crystal & case & method & remark & log10 of the rate constant in s⁻¹ from the adsorbed state at 400 °C \\
\hline
Ge(100)-(2×1) with one OH and one H per dimer, all OH on the same side of the dimer row & reaction O-H* + GaMe3 → O-GaMe2* + CH4 (first ligand exchange), slab model with a 1.28 nm² lateral cell & transition-state theory on ωB97M-V//r²SCAN+rVV10 & r2SCAN+rVV10 missed its lab check on barriers & 4.5 \\